crystal, symmetry, system, theory, remark, result
ReAg2Cl6, R-3, "neutral Ag vacancy, 36-atom cell, from the pure elements", GGA-PBEsol, not the ground state; doubtful: it includes the strain energy of another functional's geometry, defect formation energy 0.16 eV
In2AlP3(0 1 0) surface, "Cc, #9", 6.1 Å thick layer, PET-OMAD-S (machine-learned potential), -, γ_surf 0.87 J m-2